Calculated properties

GGA-PBE gives ordered Sn₀.₂₅Si₀.₇₅O₂ (No. 12) a direction-averaged hole mass mh (harmonic mean) of 1.370 mₑ.
GGA-PBEsol gives Li₂Ca₂AsSb (No. 99) (remark: doubtful) a direction-averaged hole mass mh (harmonic mean) of 1.885 mₑ.
PBE+D3(BJ) gives CdSbSe₃ (No. 12) (remark: doubtful) a direction-averaged hole mass mh (harmonic mean) of 0.290 mₑ.
GGA-PBEsol predicts that Al₃PAs₂ (No. 36) has a direction-averaged hole mass mh (harmonic mean) of 0.338 mₑ, a polycrystalline shear modulus in the Voigt-Reuss-Hill approximation of 40.00 GPa, a Hill-averaged Young's modulus of 102.3 GPa, a Poisson's ratio (Hill) of 0.279 and a theoretical Vickers hardness (Hv, empirical model) of 6.040 GPa.
DFT-LDA gives w-BN (+0.75% biaxial strain in the (0001) plane) a direction-averaged hole mass mh (harmonic mean) of 0.705 mₑ.
PBE+D3(BJ) gives SnGeSiN₄ (No. 6) (-0.5% uniaxial strain along [100]) (remark: doubtful) a direction-averaged hole mass mh (harmonic mean) of 3.590 mₑ.
WC gives spinel MgAl₂S₄ a direction-averaged hole mass mh (harmonic mean) of 0.805 mₑ.
DFT-LDA predicts that PbCaZr2O6 (P4/mmm) (remark: doubtful) has a direction-averaged hole mass mh (harmonic mean) of 1.792 mₑ.
GLLB-SC gives elpasolite K₂NaAlF₆ (-0.75% biaxial strain in the (111) plane) (remark: doubtful) a direction-averaged hole mass mh (harmonic mean) of 5.705 mₑ.
DFT-LDA predicts that YScGa2O6 (P21/c) (-3% biaxial strain in the (001) plane) has a direction-averaged hole mass mh (harmonic mean) of 1.188 mₑ.
revTPSS predicts that Ba₃Zr₂HfO₉ (No. 164) (remark: doubtful) has a direction-averaged hole mass mh (harmonic mean) of 1.221 mₑ.
PBE+D3(BJ) gives WMo3S2Se6 (Cm) a direction-averaged hole mass mh (harmonic mean) of 0.928 mₑ.
GGA-PBEsol gives SrPbSn₂O₆ (No. 25) (remark: doubtful) a direction-averaged hole mass mh (harmonic mean) of 1.637 mₑ.
As measured, unstrained NiF2 (rutile, P42/mnm) has an ordered moment of 2 μB (for Ni). GGA-PBE gives rutile-type NiF₂ (+1.6% biaxial strain in the (001) plane, other dimensions held) a direction-averaged hole mass mh (harmonic mean) of 6.071 mₑ and a highest spin magnetic moment among all atomic sites of 1.647 μB.
r²SCAN predicts that SrPbTi2O6 (Fm-3m) (remark: doubtful) has a direction-averaged hole mass mh (harmonic mean) of 1.405 mₑ.
In the lab, unstrained InP (F-43m) shows a hole mass of 0.4 m_e (298 K). GGA-PBEsol predicts that InP (+2.4% biaxial strain in the (001) plane, other dimensions held) (remark: doubtful: the gap is so narrow that the bands may be inverted) has a direction-averaged hole mass mh (harmonic mean) of 0.059 mₑ.
GGA-PBE gives ScIn₂GaN₄ (No. 156) (-1.2% biaxial strain in the (0001) plane) a direction-averaged hole mass mh (harmonic mean) of 0.610 mₑ, an E_strained − E_unstrained of 3.487 meV/atom and an average in-plane stress (tensile positive) of -3.108 GPa.
DFT-LDA gives BaSnO₂ (No. 129) a direction-averaged hole mass mh (harmonic mean) of 1.719 mₑ.
WC predicts that Sn₂GeSiO₈ (No. 65) has a direction-averaged hole mass mh (harmonic mean) of 1.377 mₑ.
PBE+D3(BJ) gives ordered AlSe₀.₅S₀.₅ (No. 160) a direction-averaged hole mass mh (harmonic mean) of 0.512 mₑ.
GGA-PBEsol gives Cu₃NbSe₂S₂ (No. 35) (+1% biaxial strain in the (001) plane) a direction-averaged hole mass mh (harmonic mean) of 0.673 mₑ.
GGA-PBEsol predicts that SbTaO₄ (No. 119) has a direction-averaged hole mass mh (harmonic mean) of 0.590 mₑ.
PW91 predicts that PbCaF₄ (No. 166) has a direction-averaged hole mass mh (harmonic mean) of 4.553 mₑ.
r²SCAN gives GaScAl2O6 (Pmma) (Pmma order with 67% unlike pairs) (remark: doubtful) a direction-averaged hole mass mh (harmonic mean) of 1.477 mₑ.